Simulation summary

Within HSEsol, Ba1 Ga2 Ge2(110) surface in Cmcm (12.2 Å thin film) (remark: doubtful: it includes the strain energy of another functional's geometry) is found to have a surface energy per unit area of 0.89 J/m2. The (11-20) surface of CoAu3Al6 in P3m1 (6.3 Å film) was studied in hybrid DFT (HSE06) (remark: doubtful: it includes the strain energy of another functional's geometry), where its surface energy per unit area equals 1.22 J/m2. The (11-20) surface of ZrAuGa in P63mc (8.7 Å film) was studied in optPBE-vdW (remark: doubtful: it includes the strain energy of another functional's geometry), where its surface energy per unit area equals 1.68 J/m2. La1 Si2 Sr1 Zn2(11-20) surface in P-3m1 (6.3 Å thin film) was studied in HISS (remark: doubtful: it includes the strain energy of another functional's geometry), where its surface energy per unit area equals 1.23 J/m2.